| formula | symmetry | method | remark | energy of formation [eV/atom] |
|---|---|---|---|---|
| In3Al3P5Sb | P3m1 | r2SCAN+rVV10 | doubtful: it includes the strain energy of another functional's geometry | -0.40 |